Calculations on the reaction CHOH* → CH* + OH* on Si-terminated tetragonal WSi2(112) with r2SCAN+rVV10//rev-vdW-DF2 (remark: not checked against measurements; the surface itself rearranges) yield a reaction energy relative to isolated adsorbed species, without coadsorbate interactions of -2.10 eV. Calculations on the reaction Ta(NMe2)5 → Ta(NMe2)4* + NMe2* (Ta(NMe2)5 = pentakis(dimethylamido)tantalum) at a full inhibitor layer of acetylacetone (enol) (bound by Hacac → C5H7O2* + ½ H2; 2.5 per nm²), less one molecule per cell, on bare Ru(0001) surface (lateral cell area: 1.57 nm²) with r2SCAN+rVV10 yield a Bader partial charge on the reacting Ru atom in the transition-state structure of 0.12 e, a Bader partial charge on the reacting Ta atom in the transition-state structure of 2.53 e and a Bader partial charge on the reacting N atom in the transition-state structure of -1.09 e. Calculations on the reaction HfCl4 → HfCl3* + Cl* at a full inhibitor layer of butylphosphonic acid (bound by BuPO3H2 + OH* → PC4H10O3* + H2O; 3.3 per nm²), less one molecule per cell, on a-HfO2 (6.7 OH/nm²) (1.19 nm² supercell, gas pressure 10 Pa) with transition-state theory on ωB97M-V//r2SCAN+rVV10 (remark: not checked against measurements; an unconfirmed saddle; one patch of a glass that a learned potential made; the product can fall back, so it assumes a further step that takes 1 s; with estimated vibrations) yield a lg(r_net / s⁻¹) per site, competing pathways excluded, T = 150 °C of -1.5, a lg(r_net / s⁻¹) per site, competing pathways excluded, T = 250 °C of -1.1 and a lg(r_net / s⁻¹) per site, competing pathways excluded, T = 350 °C of -0.7. With ωB97X-D3(BJ), we obtain for gaseous GaBr2I⁻ (doublet, anion of: dibromoiodogallium) a Hirshfeld atomic charge of Ga of 0.09 e, a Hirshfeld atomic charge of each Br of -0.36 e, a Hirshfeld atomic charge of I of -0.36 e, a Hirshfeld spin density on Ga of 0.61, an integrated spin density on each Br atom (Hirshfeld partitioning) of 0.12 and a Hirshfeld spin density on I of 0.15. With rev-vdW-DF2, we obtain for AlH(CH3)2I(ads) on Al3Ta(110) with Al termination a Bader net charge Q_ads of -0.82 e, a work function change upon adsorption at one adsorbate per 1.4 nm² of 0.29 eV and an upper end of the adsorbate's harmonic vibrational spectrum of 3013 cm-1. With r2SCAN+rVV10, we obtain for Al0.83Sc0.17N (wurtzite), Ga content 33.3% of cation sites (cell relaxed to zero stress, single Al24Ga16Sc8N48 SQS, all units switched together via the layered hexagonal phase) an average volume per cation in the transition-state structure of 21.43 Å^3, a transition-state c/a ratio of 1.295 and a computed E_gap (at the transition state) of 2.71 eV. With r2SCAN on r2SCAN+rVV10 geometries, we obtain for an I atom (in HfI3; bonded to Hf) of reacted HfI4 (split into HfI3 (on Ir and O) and I (on Ir)) on (111) surface of iridium with 25% of its fcc hollows occupied by oxygen in a 2×2 superstructure (areal coverage of 0.98 per square nanometer) (remark: other products may be lower; a charge-transfer final state, so the main line may lie higher) a Bader charge of I with the core hole (hole charge included) of 0.05 e and a Bader electron gain ΔN of the adsorbate in response to core ionization (overestimates the transferred charge) of 0.76. With LC-ωPBE-D3(BJ)/SMD//B3LYP-D4, we obtain for the aqueous reaction SiF(NHSiH3)3 + NH3 → SiH3(NH2) + SiF(NH2)(NHSiH3)2 (undissociated molecules at 1 mol/L in pure water, no explicit solvent) (remark: checked against only a few measurements) a ΔG at 25 °C of 11.6 kJ mol⁻¹. With HSE06 on r2SCAN+rVV10 geometries, we obtain for a stack of MoSe2, WSe2 and MoSe2 (bottom to top) in AbA BcB CbC stacking (sites lettered from the bottom, anions in capitals, strained to a common lattice) (remark: not checked against measurements) an E_VBM(Γ) − E_vac (top side) of -5.386 eV, a share of the VBM partial charge density in layer 1 from the bottom of 16 %, a share of the VBM partial charge density in layer 2 from the bottom of 66 %, a share of the VBM partial charge density in layer 3 from the bottom of 18 %, a CBM energy at the K point referenced to the top-surface vacuum level of -3.854 eV and a proportion of the conduction-band-edge state localised in layer 1 from the bottom of 100 %. Calculations on LaYO3 (ilmenite type) (vanishing stress tensor) with r2SCAN+rVV10 (remark: not checked against measurements; the ilmenite-type cell's phonons weren't tested) yield an E − E_perovskite of 250.0 meV per formula unit. Calculations on the etch step *AlF2 + HCl(g) → *AlF2-Cl + H (on 1 N) (HCl splitting its H-Cl bond) on AlN(0001), with three F for every four top Al atoms (lateral cell area of 1.00 nm²) with r2SCAN+rVV10 (remark: the polar slab has an unscreened field) yield a zero-point correction to the adsorption energy before reaction of 0.07 eV. With LAK with a full core hole on r2SCAN geometries, we obtain for an O atom (of a hydroxyl; neighbours Zn at 1.94 Å (which has 4 O), In at 2.13 Å (6 O), In at 2.31 Å (5 O); H at 1.046 Å; 1.05 Å from the defect) at interstitial H (charge +1; as a hydroxyl; nearest metals Zn at 2.3 Å, Zn at 2.4 Å, In at 2.6 Å, In at 2.6 Å and In at 2.8 Å) in a-In–Ga–Zn–O with cation ratio In:Ga:Zn = 3:1:2 (broadened by 1 eV, energy scale aligned to the experimental peak of ZnO) (remark: such values missed their lab check; a learned potential made the glass) an O K-edge onset energy (σ = 0.25 Mb) of 533.40 eV, an E_centroid (O K-edge XAS, 528–548 eV) of 539.73 eV, an oxygen K-edge absorption peak energy (1st of 2 peaks) of 535.5 eV and an E_peak (O K-edge XAS, 2nd of 2 peaks) of 539.8 eV. With scalar-relativistic MP2, we obtain for an isolated system of one neutral zinc atom and one neutral arsenic atom (lowest-energy state found, with respect to the isolated atoms) (remark: not checked against measurements) an interatomic potential at 1.8 Å of 2.372 eV, an interatomic potential at 2 Å of 0.963 eV, an interatomic potential at 2.2 Å of 0.230 eV and an interatomic potential at 2.4 Å of -0.015 eV. Calculations on the reaction Hf-N-H* + AlMe3 → Hf-N-AlMe2* + CH4 (next cycle's ligand exchange; following N-H* + HfCl4 → N-HfCl3* + HCl and then N-HfCl3* + NH3 → N-HfCl2(NH2)* + HCl and then N-HfCl2(NH2)* + NH3 → N-HfCl(NH2)2* + HCl and then N-HfCl(NH2)2* + NH3 → N-Hf(NH2)3* + HCl; the grafted Hf is bonded to one N and two NH2 of the surface) on β-Si3N4(0001) substrate with reactive-site densities of 6.0 NH2/nm² and 6.0 NH/nm² (1.50 nm² slab cell) with r2SCAN+rVV10 (remark: this method missed its lab check on barriers) yield a ΔE‡ (from the adsorbed state) of 1.29 eV, an apparent barrier referenced to separated reactants of -0.65 eV and an Ea,rev (from adsorbed products) of 1.85 eV. Calculations on an O atom (in a molecule with no bond to the surface; bonded to C) of intact adsorbed benzaldehyde on amorphous SiO2 with 4.1 Si-CH3 groups/nm² (areal coverage of 0.69 per square nanometer) with r2SCAN on r2SCAN+rVV10 geometries (remark: one small patch, and a learned potential made the glass; at best metastable, as a reacted form is lower) yield a Q_Bader of O (ground state) of -1.14 e, a Bader charge of O with the core hole (hole charge included) of -0.68 e and a Bader electron gain ΔN of the adsorbate in response to core ionization (overestimates the transferred charge) of 0.08. Calculations on gaseous SiF(NHMe) (name: fluoro(methylamido)silicon) with PBE0-D3(BJ)//ωB97X-D3(BJ) (remark: not checked against measurements) yield a vertical ionization potential of 9.36 eV and an AIE of 8.92 eV. Calculations on O on N's site next to O on N's site in BN [F-43m] (charge 0, atom: B with 1 O at 1.49 Å, 2 N at 1.58 Å and 1 B at 1.72 Å, 1.5 Å from the defect) with r2SCAN ΔSCF (remark: such values missed their lab check, which had only other elements) yield a B 1s core-level shift (CLS) referenced to the ideal bulk crystal of -1.28 eV, an initial-state term of ΔEB(B 1s) (defective minus perfect crystal) of -1.02 eV and a final-state contribution to the B 1s core-level shift relative to the perfect crystal of -0.26 eV. With LDA, we obtain for Be-doped polar orthorhombic HfO2 (Pca2₁) with Be on 6.25% of cation sites and charge-compensating vacancies on 3.12% of O sites (zero stress, single Hf30Be2O62 SQS, homogeneous polarization switching via Pbcm, O ions crossing the cation planes) (remark: the same calculation in r2SCAN+rVV10 missed its lab check; real films switch at far lower fields) an Ec (intrinsic, max. path slope, forward) of 23.4 MV/cm and a homogeneous-switching coercive field from the path's steepest slope, backward of 15.2 MV/cm. With r2SCAN, we obtain for a Ga atom (with a share of the trapped electrons; neighbours O at 1.86, 1.87 and 2.01 Å; nearest metal Ga at 2.38 Å; 4.33 Å from the defect) at an O vacancy holding one H (charge -1; as H on metal; the missing O was bonded to 3 Ga; nearest metals Ga at 1.8 Å, Ga at 1.9 Å, Ga at 2.3 Å, Zn at 3.1 Å and Zn at 3.2 Å) in gallium zinc oxide (amorphous, 1 Ga per 1 Zn) (remark: not checked against measurements; a learned potential made the glass; metals trap two of the electrons, and in HSE06 such forms are almost never as stable as charge +1; without the cell's charged background, about 0.2 eV higher per unit of positive charge; with the core hole its sign may differ) an initial-state Ga 1s core-level shift (CLS) from the mean Ga binding energy in the defect-free film of -0.03 eV and an initial-state chemical shift of the Ga 1s XPS binding energy from the same atom's defect-free value of -0.39 eV. Calculations on gaseous MgI2 (name: magnesium diiodide) with CCSD(T)//ωB97X-D3(BJ) yield a vertical ionization potential of 9.73 eV. With r2SCAN-D4//ωB97X-D3(BJ), we obtain for the gas-phase dissociative ionization e⁻ + ZnMe(GeH3) → Zn(GeH3) + CH3⁺ + 2 e⁻ (remark: not checked against measurements) a thermodynamic threshold (T = 0 K) of 12.95 eV. Calculations on Cl on O's site in amorphous In-Ga-Zn oxide (In:Ga:Zn = 1:3:2) (at an O site originally bonded to Ga at 1.82 Å, Ga at 1.88 Å, Zn at 1.94 Å) with HSE06 (remark: a learned potential made the glass; not checked against measurements; one site in one model) yield an energy of reaction of ½Cl2 with the oxygen vacancy of charge 0 to give a filled site of charge +1 (Fermi level at the bottom of the conduction band, negative if energetically favourable) of -1.22 eV and an energy of reaction of ½Cl2 with the oxygen vacancy of charge +2 to give a filled site of charge +1 (Fermi level at the bottom of the conduction band, negative if energetically favourable) of -2.55 eV. With ωB97M-V//ωB97X-D3(BJ), we obtain for the gas-phase dissociative electron attachment e⁻ + iPr-amd → CH3CNCH(CH3)2⁻ + NiPr (parent molecule: the neutral radical of the N,N'-diisopropylacetamidinato ligand) (remark: not checked against measurements) a thermodynamic threshold (T = 0 K) of 2.80 eV. Calculations on the etch step (*Si)2SiF2 + F2(g) → (*Si)SiF3 + *SiF (F2 breaking the Si-Si back bond; once the site has reacted with 1 HF) on Si(111) whose top-layer Si atoms each carry one H (lateral cell area of 1.15 nm²) with ωB97M-V//r2SCAN+rVV10 (remark: not checked against measurements) yield an energy change of reaction from isolated reactants to product, best site found of -7.75 eV. Calculations on the junction of (110)-oriented bcc tungsten with (001)-oriented C49-phase ZrSi2 (stack order bottom → top, 12:3 coincidence-lattice match, strained by at most 2.2%, twist angle 17° between consecutive crystals' close-packed rows) with r2SCAN (remark: this method missed its lab check; an idealized interface) yield a work of adhesion between lower tungsten and upper ZrSi2 of 3.69 J m-2. Calculations on an isolated pair of neutral Rh and Pb atoms (lowest electronic state found, relative to the separate atoms) with scalar-relativistic Hartree-Fock (remark: not checked against measurements) yield an interatomic potential at 0.9 Å of 490.9 eV and an interatomic potential at 1 Å of 312.8 eV. With HISS + one-dimensional multiphonon theory with HSE06 coupling, we obtain for Cr on In's site in bixbyite In2O3 [Ia-3] (on the In site with 6 O neighbours at a mean 2.18 Å, net spin 2 μB at charge +1 and 3 μB at charge 0, in a metastable form at charge +1) (remark: other routes probably dominate; depends on where the coupling is taken; such values missed their lab check badly, and real capture can be far faster) a direct multiphonon-emission cross section for conduction-band electron capture at 300 K, q = +1 of 1.5e-20 cm². With r2SCAN, we obtain for N on O's site in amorphous In-Zn oxide (In:Zn = 1:1) (remark: a learned potential made the glass; not checked against measurements, and a related check on crystals missed; a single hole may be bound too weakly) a standard deviation over sites of the effective correlation energy U of 0.45 eV. Calculations on Ta(CH3O) adsorbed on N-terminated ε-TaN(10-11) with rev-vdW-DF2 (remark: this method missed its lab check) yield a formation energy relative to Ta(s), CH4(g), H2O(g) and H2(g) of -0.05 eV. Calculations on the gas-phase reaction Se(CF3)2 → Se(CF3) + CF3 with a collision-limit estimate on CCSD(T)//PBE0-D3(BJ) (remark: not checked against measurements) yield a log10 of the upper limit to the high-pressure-limit rate constant (s⁻¹) at 200 °C of -9.5, a log10 of the upper limit to the high-pressure-limit rate constant (s⁻¹) at 300 °C of -4.4 and a log10 of the upper limit to the high-pressure-limit rate constant (s⁻¹) at 400 °C of -0.9. With r2SCAN on HSE06 geometries, we obtain for a N–N defect pair (N_O–N_O) in wurtzite zinc monoxide [No. 186] (charge +1, spin 1/2, about C1 symmetry, nucleus: Zn with 3 O at 1.92 to 1.93 Å and 1 N at 2.16 Å, 2.16 Å from the atom with the most spin) (remark: this charge is never the stable one) a CQ(⁶⁷Zn) of 43.2 MHz and a net spin within the atom's Voronoi cell of 0.018 electrons. With PBE0-D3(BJ)/SMD//B3LYP-D4, we obtain for HF-induced splitting of Sn(OH)3-OSn(OH)3 (SnO2 model cluster) at its Sn–O bond under aqueous conditions (1 further explicit water, etchant at 1 mol/L, a path on which the metal first binds the new group) (remark: this method missed its lab check; the metal has fewer neighbors than in many solids, so may react far more easily than its film; the metal may hold too few waters; ωB97M-V's barriers on metals are below measured ones; forms with a further bridge, which can be much lower, were left out) a Δ‡G at 25 °C (greatest increase from the reactants or any preceding local minimum) of 47.4 kJ mol⁻¹ and a log10 k (Eyring, per bond, k in s⁻¹, 25 °C, 1 M etchant) of 4.5.